First-principles data

ωB97M(2)//PBE0-D3(BJ) run on gas-phase reaction NbF5(C2H4) → NbF5 + C2H4 (remark: not checked against measurements) finished: bond dissociation enthalpy (BDE) at 298 K = 36.5 kJ/mol
LDA run on Hf₀.₅Zr₀.₅O₂ (polar orthorhombic Pca2₁) doped with Y on 6.25% of the cation sublattice and charge-balanced by vacancies on 1.56% of O sites, Hf₁₅Zr₁₅Y₂O₆₃ SQS (one configuration), (111) film strained biaxially by +2%, collective polarization reversal with role reversal of polar and spacer layers (remark: the same calculation in r2SCAN+rVV10 missed its lab check; real films switch at far lower fields) finished: forward intrinsic coercive field (maximum-slope estimate from the switching path) = 7.4 MV/cm, E_c (intrinsic, max. path slope, backward) = 4.7 MV/cm
scalar-relativistic r2SCAN run on neutral Cd atom interacting with a neutral Lu atom in vacuum, lowest-energy electronic solution found finished: HOMO energy at 2.6 Å = -3.50 eV, HOMO energy at 2.8 Å = -3.36 eV
transition-state theory on optB88-vdW//r2SCAN+rVV10 run on clean (110) facet of W, MoO2Cl2 adsorbed on a full inhibitor layer of aniline (bound by aniline → C6H6N* + ½ H2; 2.0 per nm²), 1.48 nm² periodic slab, gas held at 10 Pa (remark: not checked against measurements; with estimated vibrations) finished: log10 of the equilibrium site occupancy (fraction of sites) by the intact molecule at 400 °C, neglecting reactions = 0.0
r2SCAN-D4//PBE0-D3(BJ) run on gas-phase reaction [Al(NEtMe)3]2 → 2 Al(NEtMe)3 (remark: not checked against measurements) finished: reaction enthalpy for dissociation at 298 K = 202.7 kJ/mol
HSE06 on r2SCAN+rVV10 geometries run on slab model of the tetragonal ZrO₂ (100) surface (P42/nmc, free-standing, 6 cation layers), clean slab, indexed to a 3.6 × 3.6 × 5.2 Å bulk cell (remark: not checked against measurements; the film left that phase as it relaxed, and what it became depends on the search; the k-mesh can miss a band edge) finished: ionization energy averaged over both surfaces = 6.74 eV, average electron affinity (EA) of the top and bottom surfaces = 1.64 eV, calculated band-gap energy (counting any surface states) = 5.10 eV
ωB97M-V//ωB97X-D3(BJ) run on gas-phase dissociation Mo(PMe3)2⁺ → Mo(PMe3)⁺ + PMe3 (remark: not checked against measurements) finished: D(0 K) = 1.92 eV
ωB97X-D3(BJ) run on gaseous Si(SiCl3)Cl⁺, doublet, cation of: chloro(trichlorosilyl)silicon finished: ZPE correction = 0.226 eV, lowest harmonic vibrational frequency = 6 cm^-1, highest ν_harm = 692 cm^-1
B2GP-PLYP-D3(BJ)//ωB97X-D3(BJ) run on gas-phase dissociative ionization e⁻ + SnCl3(OMe) → SnCl2(OMe) + Cl⁺ + 2 e⁻ (remark: not checked against measurements) finished: thermochemical threshold E_th(0 K) = 16.42 eV
DLPNO-CCSD(T)/CBS//B3LYP-D4 plus ωB97M-V/SMD solvation run on solution-phase reaction HCl + Si(NH₂)₃(NHSiH₃) → SiH₃(NH₂) + SiCl(NH₂)₃ (solvent: water), in pure water, 1 M undissociated molecules, continuum solvation only (remark: checked against only a few measurements) finished: ΔG at 25 °C = -42.3 kJ/mol
B2GP-PLYP-D3(BJ)//ωB97X-D3(BJ) run on the gas-phase dissociative electron attachment e⁻ + CrO2(OH)2 → CrO2(OH) + OH⁻ (remark: not checked against measurements; the double hybrid and the other functionals disagree; spin-contaminated) finished: thermochemical threshold E_th(0 K) = 4.48 eV
HSE06 on r2SCAN geometries run on amorphous indium-gallium oxide (1:5 In:Ga), O atom (neighbours Ga at 1.83 Å (which has 4 O), Ga at 1.85 Å (4 O), In at 2.18 Å (5 O); 3.12 Å from the defect) at an O vacancy (charge +1; the missing O was bonded to 1 In and 2 Ga; nearest metals Ga at 2.1 Å, In at 2.1 Å, Ga at 2.6 Å, Ga at 2.9 Å and Ga at 3.4 Å) (remark: a learned potential made the glass; it may ionize in a larger cell; this form is never the stable one in HSE06) finished: s-orbital spin population in the atom's PAW sphere = 0.007 electrons, p-projected spin density integrated over the atomic PAW sphere = 0.014 electrons
HSE06 on r2SCAN geometries run on single interstitial Co atom in a-Si₃N₄, charge state 0, averaged over the lowest-energy site in each cell (remark: not checked against measurements; a learned potential made the glass; the guest binds to a flaw of the glass in some cells) finished: insertion energy relative to an isolated Co atom = -2.47 eV
rev-vdW-DF2 run on HCN surface species on a Mo₅Si₃(110) slab with silicon termination (remark: this method missed its lab check on binding energies) finished: ΔG_ads (harmonic approximation, 200 °C, 10 Pa) = -0.42 eV, ΔG_ads (harmonic approximation, 300 °C, 10 Pa) = -0.16 eV, ΔG_ads (harmonic approximation, 400 °C, 10 Pa) = 0.09 eV
r2SCAN+rVV10 run on antipolar orthorhombic (Pbca) ZrO2 with Ca on 3.12% of the cation sites and compensating vacancies on 1.56% of the O sites, clamped to the polar phase's (111) plane at -1% biaxial strain, in its own lowest orientation, one quasi-random Zr31CaO63 cell finished: effective coordination number (ECN) of Ca = 5.9, mean bond length around Ca = 2.297 Å, effective coordination number (ECN) of Zr = 6.7, mean bond length around Zr = 2.141 Å, effective coordination number (ECN) of O = 3.4, mean bond length around O = 2.142 Å
ωB97X-D3(BJ) run on transition state of the gas-phase reaction HN(CH3)2 + SiCl(OSiH3)3 → HCl + Si(OSiH3)3(N(CH3)2), singlet path, step 1 of 2; second reactant: a molecular model of a chloride; surface modeled: silica finished: Si–N separation for the bond created by the reaction = 1.95 Å, silicon-nitrogen bond order from Mayer analysis for the bond that the reaction forms = 0.75